First-principles data

rev-vdW-DF2//r2SCAN+rVV10 gives 1,2,4-triazole adsorbed on Si0.5Ge0.5(100)-(2×1), with one H on each dimer atom (adsorbed without dissociation, 0.82/nm²) (remark: not checked against measurements; one random arrangement of the alloy) an energy of adsorption, negative when adsorption is favorable of -0.28 eV.
DFT (r2SCAN) gives a Zn atom (bonded to 4 O; 3.14 Å from the defect) at interstitial H (charge -1; as a hydroxyl; nearest metals In at 2.7 Å, In at 2.8 Å, In at 2.9 Å, Ga at 2.9 Å and Zn at 3.1 Å) in In-Ga-Zn oxide (amorphous, 3:1:1 metal atomic ratio) (remark: such values missed their lab check; a learned potential made the glass; it may ionize in a larger cell; metals trap two of the electrons, and in HSE06 such forms are almost never as stable as charge +1; includes a lasting rearrangement of the glass) a QCC C_Q for Zn-67 of 31.0 MHz and an asymmetry η$_{Q}$ of the quadrupole coupling tensor of 0.83.
DFT (r2SCAN) predicts that H interstitial in amorphous Ga-Zn-O (Ga:Zn = 1:2) (one H–Ga bond (1.59 Å) and one H–Zn bond (1.74 Å), first O neighbour of H at 2.35 Å, defect in the -1 charge state) (remark: a learned potential made the glass; this method's wavenumbers just missed their lab check) has a highest-frequency H vibrational mode (harmonic) of 1804 cm⁻¹ and a net Bader charge of H of -0.41 e.
DFT (r2SCAN) predicts that H at an interstitial site (H$_\text{i}$) in monoclinic ZrO$_{2}$ [P2$_{1}$/c] (μ$_{tot}$(q = 0) = 1 μB, μ$_{tot}$(q = -1) = 0 μB, q = 0 in a metastable atomic configuration) (remark: one charge is never the lowest (negative U)) has an offset ΔQ of the potential energy curve minima for charge states 0 and -1 of 2.90 amu^½ Å and a maximum displacement of any atom between the q = 0 and q = -1 geometries of 0.51 Å.
r2SCAN-D4/SMD//B3LYP-D4 predicts that the reaction H$_{2}$O + SiF(OH)$_{2}$(NHSiH$_{3}$) → SiH$_{3}$(NH$_{2}$) + SiF(OH)$_{3}$ in aqueous solution (1 molar in pure water, molecules treated as undissociated, explicit solvent omitted) (remark: checked against only a few measurements) has a free energy of reaction ΔG$_{r}$ (T = 25 °C) of -38.8 kJ/mol.
PBEsol ΔSCF on r2SCAN+rVV10 geometries predicts that an S atom (bonded to 2 Si and Co of the surface) of reacted COS (split into CO (on Co) and S (on Co and Si)) on CoSi$_{2}$(111) without adsorbates, its outer trilayer consisting of one Co plane between two Si planes (surface coverage 0.91 nm⁻²) (remark: its lab check passed, but had no case like this; other products may be lower) has a S 2p3/2 binding energy (referenced to the Fermi level, calibrated to one measured line) of 161.41 eV.
ωB97M-V//ωB97X-D3(BJ) gives the gas-phase dissociation Hf(vinyl)(OMe)3⁺ → Hf(OMe)3⁺ + C2H3 (remark: not checked against measurements) a D(0 K) of 1.51 eV.
r2SCAN + T-matrix and Boltzmann transport gives substitutional Se on the O site (Se$_\text{O}$) in wurtzite ZnO (defect conc. 1E20/cm³, charge 0) (remark: this method missed its lab check) an average inverse relaxation time for phonon-defect scattering at 1.5 THz of 8.3 ns⁻¹, an average inverse relaxation time for phonon-defect scattering at 2 THz of 86 ns⁻¹, an average inverse relaxation time for phonon-defect scattering at 3 THz of 45 ns⁻¹ and an average inverse relaxation time for phonon-defect scattering at 4 THz of 42 ns⁻¹.
transition-state theory on ωB97M-V gives the gas-phase reaction BH2(OMe) → BH3 + HCHO (remark: not checked against measurements; the saddle lies below the separated products) a log10 of the high-pressure-limit rate constant in s⁻¹ at 200 °C of -12.4, a log10 of the high-pressure-limit rate constant in s⁻¹ at 300 °C of -7.8 and a log10 of the high-pressure-limit rate constant in s⁻¹ at 400 °C of -4.5.
LC-ωPBE-D3(BJ)/SMD//B3LYP-D4 with no outer waters gives the aqueous conversion of [Fe(C6H5N3)(H2O)5]²⁺ (octahedral, quintet, ligand bound by 1 ring N, protonated at ring N) to [Fe(C6H5N3)(H2O)4]²⁺ (trigonal bipyramidal, quintet, ligand bound by 1 ring N, protonated at ring N) (balanced by liquid water; ligand, in any protonation state: benzotriazole) (remark: not checked against measurements) a standard Gibbs energy change at 25 °C of 11.0 kJ/mol.
HSE06-D3(BJ)//r2SCAN+rVV10 predicts that the reaction [C2H2N3]* + HfCl4 → Cl* + [C2H2N3]HfCl3 at a full inhibitor layer of 1,2,4-triazole (bound by triazole + OH* → C2H2N3* + H2O; 3.4 per nm²), less one molecule per cell, on amorphous SiO2 with 4.1 OH per nm² (1.45 nm² cell) (remark: not checked against measurements; one patch of a glass that a learned potential made; the slab has a lower form) has a ΔE$_{TS}$ (vs. separated reactants) of -0.13 eV, an activation energy E$_{a}$ referenced to the adsorbed state of 1.58 eV, a reaction energy with the products still adsorbed, referenced to the separated reactants of -1.40 eV and a ΔE$_{r}$ for non-interacting reactants going to non-interacting products of 0.19 eV.
rev-vdW-DF2 predicts that the reaction Ru(CF3C(O)CC(CF3)O)* → Ru* + CF3C(O)CC(CF3)O* on Ru(0001) (remark: the saddle has no imaginary mode on a rigid slab) has a Ru–O distance in the transition state, breaking bond of 2.84 Å, a q$_{ads}$(TS), net Bader charge of -1.22 e and a zero-point vibrational energy correction to the forward reaction barrier of 0.01 eV.
DFT (r2SCAN) predicts that nitrogen substituting for oxygen in amorphous indium gallium zinc oxide (In:Ga:Zn = 1:1:2) (charge +1, as N bonded to an O, with O bonded to Ga at 1.97 Å, Ga at 1.99 Å, and N bonded to Ga at 1.95 Å, Ga at 2.02 Å, Zn at 2.03 Å) (remark: a learned potential made the glass) has a d_O-N of 1.554 Å, a highest local vibrational mode frequency of the defect (harmonic, frozen host) of 734 cm⁻¹, a QTAIM charge of that O atom of -0.91 e and a QTAIM charge of that N atom of -0.91 e.
transition-state theory on r2SCAN+rVV10 predicts that the reaction HfCl4 → HfCl3* + Cl* at a full inhibitor layer of ethanol (bound by EtOH → C2H5O* + ½ H2; 5.9 per nm²) on clean Mo(110) (surface cell area 1.54 nm², p = 10 Pa) (remark: not checked against measurements; a higher saddle may lie on the way; from a constrained structure, not a true saddle; includes a rearrangement of the surface; the inhibitors move aside, over an unknown barrier; the top may be a constrained point on the way into the layer; with estimated vibrations) has a log10 of the prefactor of the reaction from the adsorbed state in s⁻¹ at 250 °C of 12.1 and a log10 of the forward rate constant from the adsorbed state (s⁻¹) at 250 °C of 4.2.
r2SCAN with semicore states gives an O atom (bonded to 1 In and 3 Zn at 2.01 to 2.12 Å) in amorphous In-Zn oxide (In:Zn = 1:5) (defect-free, quenched sample 2) (remark: such values missed their lab check; a learned potential made the glass; the sign means little, as η is near 1) a nuclear quadrupole coupling constant C_Q of ¹⁷O of -2.85 MHz.
ωB97M-V//ωB97X-D3(BJ) gives the gas-phase reaction MoOF4 + Si(NH2)3 → MoF4 + Si(O)(NH2)3 (second reactant: a molecular model of a K centre, which is a threefold Si with an unpaired electron; surface modeled: silicon nitride) (remark: not checked against measurements; the pair has a much lower bound form, so the molecule may stay on the site instead) a 298 K reaction enthalpy of 28.9 kJ/mol, a Gibbs free energy of reaction at 100 °C and 1 bar of 18.0 kJ/mol, a Gibbs free energy of reaction at 200 °C and 1 bar of 15.3 kJ/mol, a Gibbs free energy of reaction at 300 °C and 1 bar of 12.7 kJ/mol and a Gibbs free energy of reaction at 400 °C and 1 bar of 10.1 kJ/mol.